Calculated properties

HSE06+D3 predicts that rock-salt MgS [Fm-3m] has a G_iso of 63.8 GPa, an isotropic modulus of elasticity E of 154 GPa, an orientation-averaged Poisson's ratio of 0.207, an elastic stiffness constant C11 of 178 GPa, an elastic stiffness constant C12 of 42.4 GPa and an elastic stiffness constant C13 of 42.4 GPa.

rVV10 gives cubic CeAl2 [Fd-3m] a G_iso of 48.9 GPa, an isotropic modulus of elasticity E of 119 GPa, an orientation-averaged Poisson's ratio of 0.217, an elastic stiffness constant C11 of 144 GPa, an elastic stiffness constant C12 of 33.5 GPa and an elastic stiffness constant C13 of 33.5 GPa. As measured, it has a Poisson's ratio of 0.168.

r²SCAN+D3 predicts that Mg7Si4O14(OH)2 [C2] has a G_iso of 99.6 GPa, an isotropic modulus of elasticity E of 245 GPa and an orientation-averaged Poisson's ratio of 0.231.

r²SCAN predicts that NaLiHSiB3O8 [P21/c] has a G_iso of 37.7 GPa, an isotropic modulus of elasticity E of 92.8 GPa, an orientation-averaged Poisson's ratio of 0.232, an elastic stiffness constant C11 of 125 GPa, an elastic stiffness constant C12 of 28.0 GPa and an elastic stiffness constant C13 of 11.2 GPa.